Crystal & Space group & Case & Functional & Remark & Result \\
\hline
B-type scandia & C2/m & Pt at the Sc position (Pt_Sc) (site 3 of 3), 1 out of 12 & rVV10 & - & net spin magnetic moment per cell 1 Bohr magnetons; largest single-site spin moment (m_max) 0.567 Bohr magnetons \\
ordered AlP₀.₅As₀.₅ & P3m1 & Sn at the Al position (Sn_Al) (site 5 of 8), 1 out of 32 & r²SCAN+rVV10 & doubtful: the moment doesn't fit the electron count, so bands are partly filled on this k-mesh & net spin magnetic moment per cell 0.556 Bohr magnetons; largest single-site spin moment (m_max) 0.081 Bohr magnetons \\
chalcopyrite AGSe & - & Fe at the Ga position (Fe_Ga), 10% Fe doping & r2SCAN & - & net spin magnetic moment per cell 5 Bohr magnetons; largest single-site spin moment (m_max) 3.673 Bohr magnetons \\
YSc₃In₂N₆ & P2/m & neutral vacancy on the Sc sublattice (V_Sc) (site 1 of 2), 24 atoms/cell & PBEsol+SOC & doubtful: the moment doesn't fit the electron count, so bands are partly filled on this k-mesh & net spin magnetic moment per cell 0.594 Bohr magnetons; largest single-site spin moment (m_max) 0.115 Bohr magnetons; maximum absolute local orbital moment 0.001 Bohr magnetons \\
Cs2VF4 & I4/mmm & O substituting for F (next to 1 V), 1 in 20 & PBEsol & not the ground state & net spin magnetic moment per cell 14 Bohr magnetons; largest single-site spin moment (m_max) 2.310 Bohr magnetons \\
trigonal Se & P3121 & Mo substituting for Se, 5.56% Mo & r2SCAN & - & net spin magnetic moment per cell 2.023 Bohr magnetons; largest single-site spin moment (m_max) 1.673 Bohr magnetons \\
CaMoSiO₅ & C2/c & neutral vacancy on the Ca sublattice (V_Ca), 32 atoms/cell & PBEsol & doubtful & net spin magnetic moment per cell 6 Bohr magnetons \\
KH₄MnO₂Cl₃ & P1̄ & neutral He interstitial defect (Heᵢ), 44 atoms/cell & r2SCAN & - & net spin magnetic moment per cell 20 Bohr magnetons; largest single-site spin moment (m_max) 4.402 Bohr magnetons \\
ordered Sr₀.₂₅Ca₀.₇₅O & Pm3̄m & Bi at the Sr position (Bi_Sr), 1 out of 4 & PBEsol & doubtful: the moment doesn't fit the electron count, so bands are partly filled on this k-mesh & net spin magnetic moment per cell 0.776 Bohr magnetons; largest single-site spin moment (m_max) 0.025 Bohr magnetons \\
Cs2PdH4 & P42/mnm & neutral H interstitial, 28-atom cell & r2SCAN & - & net spin magnetic moment per cell 1 Bohr magnetons; largest single-site spin moment (m_max) 0.336 Bohr magnetons \\
ordered W₀.₂₅Mo₀.₇₅S₀.₇₅Se₁.₂₅ & Pm & Sb at the Se position (Sb_Se) (site 4 of 5), 1 out of 10 & rVV10 & doubtful & net spin magnetic moment per cell 0.295 Bohr magnetons; largest single-site spin moment (m_max) 0.066 Bohr magnetons \\
rock-salt gallium(III) nitride & - & W at the Ga position (W_Ga), 1 out of 16 & r2SCAN & doubtful & net spin magnetic moment per cell 2.938 Bohr magnetons \\
ScInS3 & - & neutral Sc vacancy in a sheet, 20-atom cell & TASK & - & net spin magnetic moment per cell 1 Bohr magnetons \\
AgCuHgSnTe4 & I-4 & neutral Sn vacancy, 32-atom cell & HSEsol & doubtful & net spin magnetic moment per cell 2 Bohr magnetons \\
inverse spinel nickel aluminum oxide & Imma & neutral vacancy on the Al sublattice (V_Al) (6-fold site), 28 atoms/cell & r2SCAN & - & net spin magnetic moment per cell 5 Bohr magnetons; largest single-site spin moment (m_max) 1.132 Bohr magnetons \\
strontium tungstate & C2/c & Re at the W position (Re_W), 1 out of 4 & r²SCAN+rVV10 & - & net spin magnetic moment per cell 1 Bohr magnetons; largest single-site spin moment (m_max) 0.413 Bohr magnetons \\
MnTe₂S₆ & C2/m & neutral Mn on the Te site (Mn_Te), 27 atoms/cell & r²SCAN+rVV10 & - & net spin magnetic moment per cell 12 Bohr magnetons; largest single-site spin moment (m_max) 3.212 Bohr magnetons \\
lanthanum disilicate & P1 & F at the O position (F_O) (site 11 of 14), 1 out of 28 & PBEsol & doubtful: two programs disagree under PBEsol & net spin magnetic moment per cell 1 Bohr magnetons \\
ordered Cs₀.₅K₁.₅CuP & Pm & neutral vacancy on the Cs sublattice (V_Cs), 32 atoms/cell & PBEsol & - & net spin magnetic moment per cell 0.999 Bohr magnetons; largest single-site spin moment (m_max) 0.045 Bohr magnetons \\
CaCoC₂O₆ & R3̄ & S at the O position (S_O), 1 out of 24 & PBEsol & - & net spin magnetic moment per cell 12 Bohr magnetons; largest single-site spin moment (m_max) 2.561 Bohr magnetons \\
silver orthophosphate & P1̄ & Co at the Ag position (Co_Ag) (4-fold site), 1 out of 12 & Hartree-Fock & doubtful: the moment doesn't fit the electron count, so bands are partly filled on this k-mesh & net spin magnetic moment per cell 3 Bohr magnetons; largest single-site spin moment (m_max) 2.800 Bohr magnetons \\
Ca4AsS2Cl & I4/mmm & Si substituting for As, 1 in 4 & B3PW91 & - & net spin magnetic moment per cell 1 Bohr magnetons \\
alpha-B & R-3m & Cr substituting for B (7-fold site), 1 in 48 & r2SCAN & - & net spin magnetic moment per cell 3 Bohr magnetons; largest single-site spin moment (m_max) 2.685 Bohr magnetons \\
Ti2Pd2InSb & Fdd2 & neutral Pd-on-In antisite, 24-atom cell & r²SCAN+D3(BJ)-ATM & doubtful & net spin magnetic moment per cell 2.948 Bohr magnetons; largest single-site spin moment (m_max) 0.545 Bohr magnetons \\
Ce-Cu-In compound CeCu₂In & Fm3̄m, cubic & neutral Cu on the Ce site, 32-atom cell & r2SCAN & doubtful & net spin magnetic moment per cell 5.96 Bohr magnetons \\
mazorite (Ba₃P₂O₈) & - & Sc at the Ba position (Sc_Ba) (6-fold site), 8.33% Sc doping & HSE06 & - & net spin magnetic moment per cell 1 Bohr magnetons \\
PbHfO3 & R3c & Ag substituting for Pb, 1 in 6 & r2SCAN & - & net spin magnetic moment per cell 1 Bohr magnetons; largest single-site spin moment (m_max) 0.185 Bohr magnetons \\
NaBC & P6₃/mmc & Sr at the Na position (Sr_Na), 12.5% Sr doping & LDA & doubtful & net spin magnetic moment per cell 0.333 Bohr magnetons; largest single-site spin moment (m_max) 0.022 Bohr magnetons \\
rock-salt magnesium selenide & Fm3̄m & Sb at the Mg position (Sb_Mg), 1 out of 27 & BEEF-vdW & doubtful & net spin magnetic moment per cell 0.499 Bohr magnetons; largest single-site spin moment (m_max) 0.092 Bohr magnetons \\
ordered InSe₀.₇₅S₀.₂₅ & P3m1 & Br at the Se position (Br_Se) (site 3 of 3), 8.33% Br doping & r²SCAN+D3(BJ) & doubtful: the moment doesn't fit the electron count, so bands are partly filled on this k-mesh & net spin magnetic moment per cell 0.556 Bohr magnetons; largest single-site spin moment (m_max) 0.036 Bohr magnetons \\
NbV2Al & Fm-3m & Ti substituting for Nb, 1 in 8 & r2SCAN & doubtful & net spin magnetic moment per cell 0.000 Bohr magnetons; largest single-site spin moment (m_max) 2.095 Bohr magnetons \\
stillwellite-type LaBSiO₅ & P3₁ & neutral Cu interstitial defect (Cuᵢ), 24 atoms/cell & r²SCAN+D3(BJ) & - & net spin magnetic moment per cell 1 Bohr magnetons \\